First-principles data

[r2SCAN with HSE06 band edges] trigonal YOF, Pt in an interstitial position (remark: a lower state may be missing; spin-orbit coupling matters here, and is left out; less sure for a partly filled d or f shell; an unsure finite-size correction; a charge may not be stable; the host's gap may be too narrow): transition level (4+/3+) above Ev = 1.69 eV, transition level (4+/3+) below Ec = 4.95 eV, triple donor level (3+/2+) above Ev = 1.75 eV, triple donor level (3+/2+) below Ec = 4.88 eV
[HSE06 at r2SCAN's lattice] beta-Ga2O3, pair made of Li on the Ga site and N on the O site, charge +1, at a 3-fold site of O and a 4-fold site of Ga, C1 symmetry, local vibrational mode: the only one, mainly a stretch of O-N (remark: its lab check passed, but had no case like this): harmonic wavenumber ν̃ = 1425 1/cm
[RPBE + harmonic transition-state theory on rescaled rev-vdW-DF2 geometries and vibrations] F out-diffusion at the Al-terminated θ-CuAl2(001) surface, 4 F* per cell, areal density 5.5 nm⁻², weakest-binding F emerging from its minimum-energy site ≤ 2.15 Å deep to its minimum-energy surface site, other F* staying adsorbed (remark: not checked against measurements; the saddle leads to a state with another adatom moved): base-10 logarithm of the rate constant in s⁻¹ at 200 °C = 8.7, base-10 logarithm of the rate constant in s⁻¹ at 300 °C = 9.5, base-10 logarithm of the rate constant in s⁻¹ at 400 °C = 10.0
[r2SCAN] a-GaZnO (Ga:Zn = 1:5), O atom (bonded to 2 Ga and 1 Zn; 2.51 Å from the defect) at an O vacancy holding one H (charge -1; as H on metal; the missing O was bonded to 1 Ga and 3 Zn; nearest metals Ga at 1.6 Å, Zn at 1.8 Å, Zn at 2.1 Å, Zn at 2.7 Å and Ga at 3.2 Å) (remark: not checked against measurements; a learned potential made the glass; metals trap two of the electrons, and in HSE06 such forms are almost never as stable as charge +1; without the cell's charged background, about 0.2 eV higher per unit of positive charge; with the core hole its sign may differ): O 1s XPS binding energy shift (initial-state approximation) referenced to the mean of all O sites in the defect-free film = -0.07 eV, initial-state contribution to the O 1s binding energy shift, referenced to the same atom with no defect present = -0.36 eV